r2SCAN+rVV10 run on In2Ga2AlSb5 [I-4m2] finished: hole mass (harmonic mean over directions) = 0.080 m_e
HSE06 run on BeHg4Se5 [I-4], +1% biaxial strain parallel to (001) finished: volume = 27 Å³/atom
r²SCAN run on Ba4MgAl [P4/mmm] finished: formation energy = -0.1 eV/atom
GGA-PBEsol run on 3R-LaCuO2, ε_biax = +2.4% in the (0001) plane, all other strains zero finished: energy relative to the unstrained cell = 14.17 meV/atom, mean in-plane stress, positive in tension = 5.078 GPa
HSE06 run on PtAg [Pmmn] (remark: doubtful) finished: formation energy = -0.1 eV/atom
GGA-PBEsol run on LiIn2SbTe2 [I-4m2], ε_biax = +1.5% in the (110) plane, all other strains zero finished: calculated band gap = 0.3 eV
OFR2 run on Ti2AgPdGa2 [P-6m2], under 12 GPa finished: volume = 14 Å³/atom
GGA-PBEsol run on ZnCd2O3 [Cmc21] finished: bulk modulus = 116 GPa
GGA-PBEsol run on HfRu4Pt [F-43m] finished: volume = 15 Å³/atom
PET-OMat-S (machine-learned potential) run on V5Al [Cmmm], under 5 GPa finished: volume = 13 Å³/atom
PET-OMAD-S (machine-learned potential) run on TiRuPt [P63/mmc] finished: formation energy = -0.6 eV/atom
HSEsol run on CaPd3B [P4mm] finished: lowest optical phonon at the zone centre (negative if imaginary) = 110.9 cm⁻¹
GGA-PBEsol run on ScHfRuCu [F-43m] finished: volume = 16 Å³/atom
r2SCAN-L run on SrLa [P-3m1] finished: formation energy = 0.1 eV/atom
SevenNet-l3i5 (machine-learned potential) run on WNb2VC4 [Pmm2] (remark: without LO-TO splitting) finished: highest zone-center phonon = 742 cm-1
r²SCAN run on MgZn4SeTe4 [R3m] (remark: doubtful) finished: mean electronic relative permittivity = 7.002, long-wavelength refractive index (mean over directions) = 2.646
PET-OMat-S (machine-learned potential) run on Cr5Pt [Cmmm] finished: volume = 13 Å³/atom
DD-RSH-CAM run on InAlPAs [Pmm2] finished: calculated smallest direct gap = 1.859 eV
r²SCAN run on TlAlCl2F4 [C2/m] finished: lowest optical phonon at the zone centre (negative if imaginary) = 86.99 cm⁻¹, mean electronic relative permittivity = 2.994, long-wavelength refractive index (mean over directions) = 1.730
AM05 run on InGaP2 [P3m1] finished: formation energy = -0.3 eV/atom
EAM (force field) run on FePtNi10 [C2/m], -0.8% [010] uniaxial strain finished: volume = 11 Å³/atom
PET-OMat-S (machine-learned potential) run on GaInNAs [Pmn21], -3% biaxial strain in the (001) plane, other dimensions held (remark: without LO-TO splitting) finished: highest zone-center phonon = 570 cm-1
GGA-PBEsol run on Ag2InGaSSe3 [P1] (remark: doubtful: the gap is so narrow that the bands may be inverted) finished: hole mass (harmonic mean over directions) = 0.092 m_e
rigid-ion Morse (force field) run on Mg5ZnO6 [P4/mmm], under 3 GPa finished: volume = 9 Å³/atom
HSEsol run on InGa3P2As2 [R3m] finished: calculated band gap = 0.9 eV
SevenNet-0 (machine-learned potential) run on MgGa2 [R-3m] finished: elastic constant C44 = 23.05 GPa, Poisson's ratio (Hill average) = 0.385, longitudinal speed of sound in a polycrystal = 3.819 km/s, transverse speed of sound in a polycrystal = 1.653 km/s, elastic Debye temperature = 198.8 K
GGA-PBEsol run on Ag3AsO4 [P-43n], +2% biaxial strain parallel to (001) finished: lowest optical phonon at the zone centre (negative if imaginary) = -40.60 cm⁻¹
PET-MAD-S 1.6 (machine-learned potential) run on Cs4Na4PoTe3 [I4mm] finished: lowest optical phonon at the zone centre (negative if imaginary) = 35.15 cm⁻¹
PBEsol+D3(BJ) run on Li2GaAlSe4 [I-42m] finished: lowest optical phonon at the zone centre (negative if imaginary) = 75.61 cm⁻¹
GGA-PBEsol run on Cd4Zn3S5Te2 [R3m], at 1.5 GPa finished: lowest optical phonon at the zone centre (negative if imaginary) = 14.23 cm⁻¹
LDA run on InAl5P4As2 [P3m1] finished: volume = 22 Å³/atom
GGA-PBEsol run on Sn2SiGe3 [Cm] finished: lowest optical phonon at the zone centre (negative if imaginary) = 58.37 cm⁻¹, mean lattice thermal conductivity at 300 K = 19.63 W/(m K), mean lattice thermal conductivity at 300 K with a single isotope of each element = 21.35 W/(m K)